Formula	Symmetry	System	Functional	Volume per atom [Å^3/atom]
magnesium selenide (MgSe)	#136	-0.8% biaxial strain in the (100) plane	CHGNet 0.3.0 (machine-learned potential)	28
Au₂In₂SnSb	#160	-	r2SCAN-L	25
CsMg₂Cd₂P₃	#166	-	MACE-MPA-0 (machine-learned potential)	26
MgPbCdSnTe₄	#10	-	PET-MAD-S 1.6 (machine-learned potential)	31